Simulation summary

Task: estimate the DFT-HSE06 result for the neutral point defect H_{i} in orthorhombic Ga5AlSb6 (space group Pmm2) (pure-element reservoirs, 24-atom supercell) (remark: doubtful: it includes the strain energy of another functional's geometry).
Answer: E_f 1.8 eV

Q: What does rMS-RPBEl give for the neutral point defect N_{i} in tetragonal YRh5SnP2 (space group P4/mmm) (pure-element reservoirs, 36-atom supercell) (remark: doubtful: it includes the strain energy of another functional's geometry)?
A: The E_f is 1.0 eV.

Q: What does DFT (LDA) give for a sheet of KSnFBr2 (space group P21/m) (2 layers)?
A: The ionization potential is 6.1 eV.

Q: What does DFT-r2SCAN give for the (110) surface of tetragonal Mo4Cr (space group I4/m) (9.7 Å thin film)?
A: The N(E) within ~0.2 eV of EF is 0.857 states/eV per atom.

Task: estimate the DFT-PBEsol result for tetragonal Au3Cu2 (space group I4/mmm).
Answer: atomic volume 15 A^3/atom

Task: estimate the DFT-r2SCAN result for the neutral point defect V_{Mg} in monoclinic MgCoF5 (space group C2/c) (pure-element reservoirs, 28-atom supercell) (remark: not the ground state; doubtful).
Answer: E_f 11.0 eV

Q: What does HLE17 give for tetragonal NiAl5 (space group P4/mmm)?
A: The N(E) within ~0.2 eV of EF is 0.383 states/eV per atom.

Q: What does DFT-r2SCAN give for the point defect Ti_{Hf} (13-fold site) in tetragonal Hf4RhZn (space group P4/mmm) (1 out of 16)?
A: The a is 3.239 angstrom, the unit-cell edge length c is 10.79 angstrom, the average nearest-neighbor distance at the 13-coordinate dopant site is 3.028 angstrom and the ΔV_atom/V_atom is -1.042 %.

Q: What does DFT-HSE06 give for Nb-site vanadium in hexagonal Nb3Te4 (space group P63/m) (1 out of 12)?
A: The N(E) within ~0.4 eV of EF is 0.288 states/eV per atom.

Q: What does PET-MAD-S 1.6 (machine-learned potential) give for orthorhombic K3F2Br (space group Immm)?
A: The shear modulus (VRH average) is 12.07 GPa, the Hill-averaged Young's modulus is 30.97 GPa, the Poisson's ratio from the Hill-averaged bulk and shear moduli is 0.283, the polycrystalline longitudinal elastic wave velocity vl is 3.936 km/s, the transverse acoustic velocity vT in polycrystalline form is 2.165 km/s and the ΘD (elastic) is 244.8 K.

Task: estimate the DFT-PBEsol result for a neutral Mo vacancy (site 3 of 3) in W2Mo3AlN6 (space group P3m1) (48-atom cell, from the pure elements).
Answer: E_f 2.5 eV

Task: estimate the DFT-PBEsol result for the point defect Sb_{Cr} in C15 NbCr2 (space group Fd-3m) (1 out of 16).
Answer: N(E) within ~0.4 eV of EF 1.019 states/eV per atom